We ran r2SCAN on the plutonium ruthenium carbide PuRu3C [Pm-3m, cubic] and found that its average QTAIM atomic volume of Pu is 17.2 Å^3, its average QTAIM atomic volume of Ru is 15.4 Å^3 and its average QTAIM atomic volume of C is 8.0 Å^3.

We ran r2SCAN on the Fe-Rh-Pt compound Fe2Rh3Pt2 [Cmmm, orthorhombic] and found that its average QTAIM atomic volume of Fe is 10.1 Å^3, its average QTAIM atomic volume of Rh is 14.6 Å^3 and its average QTAIM atomic volume of Pt is 17.3 Å^3.